compound	symmetry	theory	remark	net spin moment [μB/atom]	measured
Er4P3I	P6_3/mmc	r2SCAN meta-GGA	4f moments left out	0.0	-
GaAsSe3	Cmc2_1	r2SCAN+rVV10	-	0.0	-
Rh5Pt4	I4/mmm	r2SCAN meta-GGA	the magnetic order is undecided	0.4	-
Y3InO6	R-3	r2SCAN+rVV10	-	0.0	-
Y7Rh2Te2	Imm2	r2SCAN meta-GGA	-	0.0	-
VNiP	Pnma	DFT-LDA	-	0.0	-
CuIn8As7S32	I-4	r2SCAN+rVV10	-	0.0	-
dicalcium nitride	R-3m	rev-vdW-DF2	-	0.0	-
chromium dioxide	Pnma	r2SCAN+U	-	0.7	CrO2 (P42/mnm): saturation moment per atom 0.677 μB (0 K)
Zr6CN2	C2/m	r2SCAN meta-GGA	-	0.0	-
Ba16LaMn7O32	C2/m	r2SCAN+U	the magnetic order is undecided	0.0	-
alpha-Ti2Se	-	DFT (PBEsol)	-	0.0	-
Ba2NiUO6	Fm-3m	r2SCAN+U	the magnetic order is undecided	0.2	-
VZn2Al	P4/mmm	r2SCAN meta-GGA	-	0.0	-
ZrNiSi	Pnma	r2SCAN meta-GGA	-	0.0	-
SrTa2Nb2O6	P4/mmm	r2SCAN meta-GGA	-	0.0	-